First-principles data

MgIn in P4/mmm ((110) top surface, current in that plane and perpendicular to [001], single crystal with fully diffuse surfaces) was studied in r2SCAN + a Boltzmann size-effect model (remark: not checked against measurements; its bulk resistivity comes from a calculation that missed its lab check), where its 295 K resistivity of a square nanowire, 5 nm × 5 nm cross-section equals 25.4 μΩ cm, its 295 K resistivity of a square nanowire, 10 nm × 10 nm cross-section equals 14.9 μΩ cm and its 295 K resistivity of a square nanowire, 20 nm × 20 nm cross-section equals 9.66 μΩ cm. MoNi3 in Pmmn (averaged over orientations, single crystal with fully diffuse surfaces, with the a axis shorter than b) was studied in r2SCAN with spin–orbit coupling + a Boltzmann size-effect model (remark: not checked against measurements; its bulk resistivity comes from a calculation that missed its lab check), where its 295 K resistivity of a square nanowire, 5 nm × 5 nm cross-section equals 83.5 μΩ cm, its 295 K resistivity of a square nanowire, 10 nm × 10 nm cross-section equals 60.5 μΩ cm, its 295 K resistivity of a square nanowire, 20 nm × 20 nm cross-section equals 49.2 μΩ cm and its 295 K resistivity of a square nanowire, 50 nm × 50 nm cross-section equals 42.8 μΩ cm.